{"compound": "Ba10MgCd", "space_group": "I4/mmm", "method": "DFT-PBEsol", "E_form [eV/atom]": -0.05}